RPBE gives Cr₃MnSe₄ [P2/m] ([100] axis strained by +3.6%, remaining dimensions unchanged) a density of states within about 0.2 eV of the Fermi level of 0.767 states/eV per atom, a spin polarisation near the Fermi level of -19.99 % and a largest spin moment on one atom of 3.857 μB.

PBEsol predicts that beryllium (Be) [P6₃/mmc] (under biaxial strain of +1.6% in the (0001) plane) (remark: doubtful) has an energy relative to the unstrained cell of 3.330 meV/atom.